First-principles data

compound	symmetry	system	functional	remark	result
tungstic oxide (WO₃)	P4/nmm, No. 129	+1.5% (001) biaxial strain	PET-OMat-S (machine-learned potential)	doubtful	energy relative to the unstrained cell 11.84 meV/atom; mean in-plane stress, positive in tension 8.784 GPa
MgZnO₂	Cm, No. 8	ε_[100] = +1.5%, uniaxial	PET-OMAD-S (machine-learned potential)	-	energy relative to the unstrained cell 0.950 meV/atom; uniaxial stress, positive in tension 1.751 GPa
15R-zinc(II) sulfide	R3m, No. 160	ε_[1-100] = +0.5%, uniaxial	Stillinger-Weber (force field)	-	energy relative to the unstrained cell 0.090 meV/atom; uniaxial stress, positive in tension 0.297 GPa
CdZnO₂	P3m1, No. 156	-0.75% (0001) biaxial strain	PET-OMat-S+D3(BJ) (machine-learned potential)	-	energy relative to the unstrained cell 0.731 meV/atom; mean in-plane stress, positive in tension -1.097 GPa
BaPbSn₂S₄	C2/m, No. 12	+1% (010) biaxial strain	MACE-MPA-0 (machine-learned potential)	-	energy relative to the unstrained cell 0.987 meV/atom; mean in-plane stress, positive in tension 0.551 GPa
berthierite (FeSb2S4)	Pnma	-2.4% biaxial strain in the (001) plane	PET-OMAD-S (machine-learned potential)	-	energy relative to the unstrained cell 8.657 meV/atom; mean in-plane stress, positive in tension -3.192 GPa
Ag₃Pt	Pm-3m, No. 221	+1.5% (001) biaxial strain	EAM (force field)	-	energy relative to the unstrained cell 2.474 meV/atom; mean in-plane stress, positive in tension 1.572 GPa
cadmium tetraphosphide (CdP₄)	P2₁/c, No. 14	uniaxially strained by +2.25% along [001], zero transverse strain	SevenNet-0 (machine-learned potential)	-	energy relative to the unstrained cell 2.099 meV/atom; uniaxial stress, positive in tension 1.408 GPa
ScInN₂	R-3m, No. 166	ε_[0001] = +1.5%, uniaxial	PET-MAD-S 1.6 (machine-learned potential)	-	energy relative to the unstrained cell 2.923 meV/atom; uniaxial stress, positive in tension 5.162 GPa
zinc-blende indium monobismuthide	-	+2% (110) biaxial strain	PET-OMat-S (machine-learned potential)	-	energy relative to the unstrained cell 5.089 meV/atom; mean in-plane stress, positive in tension 0.960 GPa
GaAl₂N₃	Cm, No. 8	+1% (001) biaxial strain	MACE-MPA-0 (machine-learned potential)	-	energy relative to the unstrained cell 2.298 meV/atom; mean in-plane stress, positive in tension 3.287 GPa
ZrTiS₂Se₂	P3m1, No. 156	-3% (0001) biaxial strain	PBE+D3(BJ)	-	energy relative to the unstrained cell 17.20 meV/atom; mean in-plane stress, positive in tension -4.297 GPa
Ga4AlP5	Imm2	-3.6% biaxial strain in the (001) plane, other dimensions held	PET-OMat-S (machine-learned potential)	-	energy relative to the unstrained cell 32.15 meV/atom; mean in-plane stress, positive in tension -7.408 GPa
zirconium silicon sulfide (ZrSiS)	P4/nmm, No. 129	+2.4% biaxial strain in (001), no Poisson relaxation	MACE-MPA-0+D3(BJ) (machine-learned potential)	-	energy relative to the unstrained cell 23.91 meV/atom; mean in-plane stress, positive in tension 9.280 GPa
potassium yttrium tetrafluoride (KYF₄)	R-3m, No. 166	ε_[11-20] = -3.6%, uniaxial	PET-MAD-S 1.6 (machine-learned potential)	-	energy relative to the unstrained cell 5.524 meV/atom; uniaxial stress, positive in tension -3.060 GPa
HfZr3O8	Pmm2	+2.4% biaxial strain in the (100) plane, other dimensions held	PET-OMat-S (machine-learned potential)	-	energy relative to the unstrained cell 13.52 meV/atom; mean in-plane stress, positive in tension 7.176 GPa
MgW	Cmmm, No. 65	+1.5% (001) biaxial strain	PET-OMAD-S (machine-learned potential)	-	energy relative to the unstrained cell 9.192 meV/atom; mean in-plane stress, positive in tension 5.774 GPa
rock-salt LiCl	Fm-3m	+1% biaxial strain in the (001) plane	r2SCAN	-	energy relative to the unstrained cell 0.427 meV/atom; mean in-plane stress, positive in tension 0.556 GPa
SrHfNi₄Si₄	C2/m, No. 12	-3% (010) biaxial strain	PBEsol	doubtful	energy relative to the unstrained cell 23.30 meV/atom
KTaO3	Pm-3m	-3% biaxial strain in the (001) plane	PBE	-	energy relative to the unstrained cell 38.86 meV/atom; mean in-plane stress, positive in tension -16.68 GPa
delta-GaSe	P63mc	+1% uniaxial strain along [11-20], other dimensions held	MACE-MPA-0+D3(BJ) (machine-learned potential)	-	energy relative to the unstrained cell 0.683 meV/atom; uniaxial stress, positive in tension 0.873 GPa
MoSTe	P-3m1	+0.8% biaxial strain in the (0001) plane	PBE+D3(BJ)	-	energy relative to the unstrained cell 1.540 meV/atom; mean in-plane stress, positive in tension 1.628 GPa
alpha-quartz silicon dioxide	P3₂21, No. 154	+0.8% (0001) biaxial strain	PW91	doubtful: it includes the strain energy of another functional's geometry	energy relative to the unstrained cell -3.700 meV/atom
21R-carborundum	-	+1.2% (0001) biaxial strain	PET-OMat-S (machine-learned potential)	-	energy relative to the unstrained cell 5.165 meV/atom; mean in-plane stress, positive in tension 6.437 GPa
Fe₂CoNi	Pmmm, No. 47	+3% biaxial strain in (100), no Poisson relaxation	MACE-MPA-0 (machine-learned potential)	-	energy relative to the unstrained cell 21.74 meV/atom; mean in-plane stress, positive in tension 9.849 GPa
GeSiO₄	P2₁, No. 4	+3% biaxial strain in (001), no Poisson relaxation	PET-MAD-S 1.6 (machine-learned potential)	-	energy relative to the unstrained cell 4.028 meV/atom; mean in-plane stress, positive in tension 1.440 GPa
CdZn4O5	Cm	+1.6% biaxial strain in the (001) plane	MACE-MPA-0 (machine-learned potential)	-	energy relative to the unstrained cell 2.487 meV/atom; mean in-plane stress, positive in tension 1.890 GPa
Pd2Ni6Ge7Si	Pm	-0.5% biaxial strain in the (001) plane	SevenNet-0 (machine-learned potential)	-	energy relative to the unstrained cell 0.255 meV/atom; mean in-plane stress, positive in tension -0.578 GPa
Pb₃Sn₂S₂Se₃	R3m, No. 160	-3% (001) biaxial strain	PBEsol	-	energy relative to the unstrained cell 11.78 meV/atom; mean in-plane stress, positive in tension -2.395 GPa
sphalerite zinc telluride	-	-1.5% (001) biaxial strain	Stillinger-Weber (force field)	-	energy relative to the unstrained cell 2.775 meV/atom; mean in-plane stress, positive in tension -1.061 GPa
YAlSe3	R32	-3% biaxial strain in the (0001) plane, other dimensions held	PBEsol	-	energy relative to the unstrained cell 23.20 meV/atom; mean in-plane stress, positive in tension -5.374 GPa
Ga₅P₃As₂	R3m, No. 160	ε_[0001] = +0.5%, uniaxial	CHGNet 0.3.0 (machine-learned potential)	-	energy relative to the unstrained cell 0.110 meV/atom; uniaxial stress, positive in tension 0.320 GPa